{"formula": "Al4C2SSe", "sg": "No. 82", "case": "substitutional B impurity at the C site, 2c position, (x, y, z) = (0, 0.5, 0.25), growth chemical potentials minimizing the defect's E_form", "xc": "r2SCAN with HSE06 band edges", "formation energy with Fermi level at valence band top (charge +2) [eV]": 1.16, "formation energy with Fermi level at valence band top (charge +1) [eV]": 1.31, "formation energy with Fermi level at valence band top (charge 0) [eV]": 1.99, "formation energy with Fermi level at valence band top (charge -1) [eV]": 3.38}
{"formula": "OsGa3", "sg": "P42/mnm", "case": "C on Ga's site, site 4c at 0 0.5 0, in the growth that favours it most", "xc": "r2SCAN with HSE06 band edges", "formation energy with Fermi level at valence band top (charge +1) [eV]": 2.07, "formation energy with Fermi level at valence band top (charge 0) [eV]": 3.21}
{"formula": "Bi3SbO7", "sg": "P-1", "case": "N on O's site, site 2i at 0.09 0.93 0.27, in the growth that favours it most", "xc": "r2SCAN with HSE06 band edges", "formation energy with Fermi level at valence band top (charge +1) [eV]": 2.52, "formation energy with Fermi level at valence band top (charge 0) [eV]": 3.27, "formation energy with Fermi level at valence band top (charge -1) [eV]": 4.18}
{"formula": "P2Sr", "sg": "No. 14", "case": "vacancy on the Sr sublattice, under growth conditions most conducive to the defect, on the 2a site at (0, 0, 0)", "xc": "r2SCAN with HSE06 band edges", "remark": "further charges may be stable", "formation energy with Fermi level at valence band top (charge -2) [eV]": 2.69}